Simulation summary

Calculations on AlCs₂H₅ (P4/mmm) with PBEsol+D3(BJ) yield a Debye characteristic temperature from elastic data of 289.8 K. With PBEsol, we obtain for MgMoBr6 (R-3) a Debye characteristic temperature from elastic data of 215.2 K. Calculations on ordered Mg₀.₅Zn₀.₅Te₀.₂₅S₀.₇₅ (Cm) with PBEsol yield a Debye characteristic temperature from elastic data of 287.0 K. With PBEsol, we obtain for ordered SrCd₂Al₀.₅In₀.₅Si (C2) a Debye characteristic temperature from elastic data of 278.1 K. With PBEsol, we obtain for ZrPd2Cu (I4/mmm) a Debye characteristic temperature from elastic data of 351.4 K. Calculations on ordered PtAs₀.₅P₁.₅ (P2₁) with PET-OMAD-S (machine-learned potential) yield a Debye characteristic temperature from elastic data of 412.1 K. With HSE06, we obtain for AgCu (P6̄m2) a Debye characteristic temperature from elastic data of 252.5 K. Calculations on PbSiSn₂ (I4̄2d) with LDA yield a Debye characteristic temperature from elastic data of 230.7 K. With PBEsol, we obtain for Sc3Se2Te2 (C2/m) a Debye characteristic temperature from elastic data of 286.2 K. Calculations on ordered Sr₀.₇₅Ca₀.₂₅AuAs (C2/m) with PBEsol yield a Debye characteristic temperature from elastic data of 237.7 K. Calculations on C₄Si₃W (Amm2) with GFN1-xTB (tight binding) yield a Debye characteristic temperature from elastic data of 599.0 K. With PBEsol, we obtain for AlCuIr₂ (P4mm) a Debye characteristic temperature from elastic data of 366.5 K. With PBEsol, we obtain for In5GaAs2Sb4 (C2) a Debye characteristic temperature from elastic data of 212.4 K. With HSE06, we obtain for Ir₂NiZr (P4/mmm) a Debye characteristic temperature from elastic data of 409.9 K. With MACE-MPA-0 (machine-learned potential), we obtain for BaPb2SrO4 (Cmmm) a Debye characteristic temperature from elastic data of 274.2 K. With r2SCAN, we obtain for AuRhS2 (R-3m) a Debye characteristic temperature from elastic data of 269.3 K.